According to DFT-r2SCAN, PrNi2P2 (I4/mmm, No. 139) has a bulk modulus K of 130 GPa. According to DFT-HSE06, AcP2O6Cl (C2/c, No. 15) has a theoretical bandgap of 5.98 eV. According to DFT-r2SCAN, Ta3Nb4Co6 (R-3m, No. 166) has a V/N of 14.3 Å³/atom. At the r2SCAN+rVV10 level, Y2MgP (R-3m, No. 166) shows an unscreened free-carrier plasma energy ħω_p of 2.79 eV, an unscreened plasma energy (minimum over polarisation directions) of 1.92 eV, a lowest plasmon frequency of 1.65 eV, a width of the transparency window above the plasmon of 0.00 eV, a percentage of solar radiation absorbed by an opaque slab of 50 % and a visible light transmittance of a 10 nm film of 36 %.